[r2SCAN+rVV10] PaO2F (space group P-3m1): net magnetic moment μ = 0.00 μB/atom
[r2SCAN+rVV10] Cs2PdF6 (space group P-3m1): net magnetic moment μ = 0.00 μB/atom
[r2SCAN meta-GGA] Ca8PdSnO12 (space group R-3): net magnetic moment μ = 0.00 μB/atom
[r2SCAN+U] strontium lutetium oxide (SrLu2O4) (space group Fd-3m): net magnetic moment μ = 0.00 μB/atom
[r2SCAN+rVV10] Zr2Mn4BeN2 (space group Ama2): net magnetic moment μ = 0.05 μB/atom
[DFT (PBE)] BaRu2Sb2 (space group I4/mmm): net magnetic moment μ = 0.00 μB/atom
[r2SCAN+rVV10] TlLu2CuS4 (space group Cmcm): net magnetic moment μ = 0.00 μB/atom
[r2SCAN+D4] P2O2F4 (space group P21/m): net magnetic moment μ = 0.00 μB/atom
[r2SCAN+rVV10] Li6LaSb3 (space group R-3m): net magnetic moment μ = 0.00 μB/atom
[DFT (PBEsol)] CsBiHf2O6 (space group Pmc21): net magnetic moment μ = 0.00 μB/atom
[r2SCAN+U] ZnMnFe4O8 (space group F-43m): net magnetic moment μ = 1.07 μB/atom [measured: Mn0.5Zn0.5Fe2O4 (alloy, spinel, Fd-3m): saturation moment per atom 1 μB]
[HSE06 hybrid DFT] CaMg5P4 (space group P-3m1): net magnetic moment μ = 0.00 μB/atom
[r2SCAN+rVV10] cubic perovskite TiSnO3: net magnetic moment μ = 0.00 μB/atom
[r2SCAN meta-GGA] Lu2ZrWO8 (space group I-42m): net magnetic moment μ = 0.00 μB/atom
[DFT (PBE)] Sc2TiCrC4 (space group Immm): net magnetic moment μ = 0.00 μB/atom
[DFT (PBE)] TiHg (space group P4/mmm): net magnetic moment μ = 0.00 μB/atom
[r2SCAN meta-GGA] ScWB4 (space group Pmmm): net magnetic moment μ = 0.00 μB/atom
[r2SCAN meta-GGA] rubidium strontium fluoride (RbSrF3) (space group P21/m): net magnetic moment μ = 0.00 μB/atom
[r2SCANh] Ca2MgMoO6 (space group P21/c): net magnetic moment μ = 0.00 μB/atom
[r2SCAN+rVV10] Ba2ClF3 (space group P4mm): net magnetic moment μ = 0.00 μB/atom
[r2SCAN meta-GGA] NaGa2F7 (space group I4/mmm): net magnetic moment μ = 0.00 μB/atom
[r2SCAN+rVV10] Cs2HgSnO4 (space group I-4): net magnetic moment μ = 0.00 μB/atom
[r2SCAN+U] nickel trifluoride (NiF3) (space group Imma): net magnetic moment μ = 0.25 μB/atom
[HSE06 hybrid DFT] yavapaiite-type BaHf(PO4)2: net magnetic moment μ = 0.00 μB/atom
[r2SCAN meta-GGA] AsSeS (space group P3121): net magnetic moment μ = 0.00 μB/atom
[r2SCAN+rVV10] CsRuO3 (space group P-6m2): net magnetic moment μ = 0.20 μB/atom
[DFT (PBE)] VSb2O5 (space group C2/c): net magnetic moment μ = 0.00 μB/atom
[r2SCAN+rVV10] Mn4As2Te (space group R3m): net magnetic moment μ = 0.00 μB/atom
[r2SCAN meta-GGA] CaPt3BeGe (space group P-6m2): net magnetic moment μ = 0.00 μB/atom
[r2SCAN meta-GGA] Tl2Ge(BO3)2 (space group R-3m): net magnetic moment μ = 0.00 μB/atom
[DFT (PBE)] NiMn2Cl6 (space group C2/m): net magnetic moment μ = 0.00 μB/atom
[r2SCAN meta-GGA] silver pertechnetate (AgTcO4) (space group I-42m): net magnetic moment μ = 0.00 μB/atom